Calculated properties

formula; space group; system; functional; remark; result; measured
MgTiCu4In2; P4/mmm; Sc at the Ti position, 1 in 4; DFT (r2SCAN); -; substitutional energy -0.65 eV; -
NaSrBO3; P21/c; -; DFT (r2SCAN); -; "unit cell dimension a 5.320 Å; cell length b 9.239 Å; lattice parameter c 6.034 Å"; -
Sr3Fe2O4Cl2; I4/mmm; neutral H interstitial, 33-atom cell, from the pure elements; DFT (PBEsol); -; defect formation enthalpy ΔH_f 1.25 eV; -
TlCu2InCl6; R-3; neutral Cl on the In site, 40-atom cell, from the pure elements; DFT (PBEsol); -; defect formation enthalpy ΔH_f 4.81 eV; -
Y2Ir4NiGa3; C222; Zn at the Ga position (4-fold site), 1 in 9; DFT (PBEsol); -; D(E) averaged from about 0.4 eV below to about 0.4 eV above E_F 0.656 states/eV per atom; -
Pd5Ge; C2/m; (110) surface, 4.4 Å film; hybrid DFT (HSE06); -; calculated band gap 0.00 eV; -
Mg2Ga5; I4/mmm; neutral Ga monovacancy (8-fold site), 28-atom cell; DFT (r2SCAN); -; "average displacement of first-nearest-neighbor atoms away from the defect site -0.053 Å; largest displacement of a host atom 0.194 Å"; -
HfFeGe; I4/mmm; -; DFT (PBEsol); -; "D(E) averaged from about 0.2 eV below to about 0.2 eV above E_F 0.650 states/eV per atom; near-E_F spin polarization -15.33 %; largest local spin magnetic moment μ_spin 1.540 Bohr magnetons"; -
La2AsSe; C2/c; -; DFT (PBEsol); -; D(E) averaged from about 0.4 eV below to about 0.4 eV above E_F 0.422 states/eV per atom; -
SiO2; P1; Nb at the Si position (site 2 of 4), 25% Nb; WC; -; net spin magnetisation per cell 1 Bohr magnetons; -
Fe5Ga(100); Cmmm; 3.9 Å film; DFT (r2SCAN); -; "D(E) averaged from about 0.2 eV below to about 0.2 eV above E_F 0.680 states/eV per atom; near-E_F spin polarization -48.68 %; largest local spin magnetic moment μ_spin 3.045 Bohr magnetons"; -
CaAgCuSi2; I-4m2; (100) surface, 6.2 Å film; SCAN+rVV10; doubtful: it includes the strain energy of another functional's geometry; surface energy γ 1.35 J m-2; -
Ba3PtPd4Au4; P2; -; r2SCAN+rVV10; -; formation energy from the elements -0.63 eV per atom; -
MgScZr2C; P4/mmm; Si substituting for C, 1 in 6; DFT-LDA; doubtful: it includes the strain energy of another functional's geometry; substitutional energy 2.17 eV; -
Co5Si(110); P4/mmm; 5.4 Å film; DFT (PBEsol); -; magnetization M 1.14 μB per atom; -
TiNiSi-type MnNiGe(010); -; 5.4 Å film; hybrid DFT (HSE06); -; calculated band gap 0.00 eV; -
Pt; Fm-3m; -; EAM (force field); -; "polycrystalline longitudinal sound velocity 3.776 km/s; polycrystalline shear wave velocity 1.444 km/s; Debye temperature derived from elastic moduli 194.7 K"; longitudinal speed of sound = 3.96 km/s (polycrystal, 293 K), transverse speed of sound = 1.7 km/s, Debye temperature = 229 K (calorimetric, low-temperature limit)
BaGaAlTe4(100); P4/nbm; 12.6 Å film; hybrid DFT (HSE06); -; VBM depth below vacuum 5.92 eV; -
AgInSe2; R-3m; vanadium at the Ag position, 1 in 7; r2SCAN+D3(BJ)-ATM; doubtful: the moment doesn't fit the electron count, so bands are partly filled on this k-mesh; "net spin magnetisation per cell 2.969 Bohr magnetons; largest local spin magnetic moment μ_spin 2.641 Bohr magnetons"; -
In4PAsSb2; P3m1; (11-20) surface, 11.0 Å film; MACE-MPA-0 (machine-learned potential); -; surface energy γ 0.35 J m-2; -
Ga2Al3P3Sb2; Imm2; neutral P on the Ga site, 30-atom cell, from the pure elements; DFT (PBEsol); doubtful: it relaxed to a cell whose proportions differ from the given one's by over 8%; defect formation enthalpy ΔH_f 2.14 eV; -
PbZnO2; P4mm; two-dimensional crystal, 2 layers; r2SCAN+rVV10; doubtful; VBM depth below vacuum 3.96 eV; -
LiZn2GaSe4; I-42m; Ti substituting for Ga, 1 in 4; hybrid DFT (HSE06); -; "calculated HOMO-LUMO gap 1.971 eV; net spin magnetisation per cell 1 Bohr magnetons; largest local spin magnetic moment μ_spin 0.882 Bohr magnetons"; -
Y4SnTe4(010); C2/m; 8.6 Å film; DFT (PBEsol); -; surface energy γ 0.82 J m-2; -
W3Te4(0001); R-3; 7.8 Å film; hybrid DFT (HSE06); -; VBM depth below vacuum 4.74 eV; -
Cd2Zn2Se3Te; Pm; I substituting for Se (site 5 of 6), 1 in 12; DFT (r2SCAN); -; "calculated widest band gap in the vicinity of the Fermi level 1.013 eV; calculated HOMO-LUMO gap 0.000 eV"; -
MgMnAu2; P4/mmm; (110) surface, 9.1 Å film; mBEEF; -; electron work function 4.35 eV; -
Rh3Zn; P63/mmc; neutral H interstitial, 24-atom cell; vdW-DF3-opt1; -; D(E) averaged from about 0.4 eV below to about 0.4 eV above E_F 1.177 states/eV per atom; -
Ta2WN3(11-20); P-6m2; 5.8 Å film; hybrid DFT (HSE06); -; D(E) averaged from about 0.2 eV below to about 0.2 eV above E_F 0.386 states/eV per atom; -
La4Ni3Sb8; P-4m2; neutral Ni monovacancy (site 2 of 3), 30-atom cell; DFT (r2SCAN); -; "average displacement of first-nearest-neighbor atoms away from the defect site -0.061 Å; largest displacement of a host atom 0.066 Å"; -
CaMn2NP(100); Cmcm; 3.6 Å film; PET-OMat-S (machine-learned potential); -; surface energy γ 1.49 J m-2; -
Fe4Co3NiB4; Amm2; neutral B vacancy, 36-atom cell, from the pure elements; DFT (r2SCAN); -; defect formation enthalpy ΔH_f 1.24 eV; -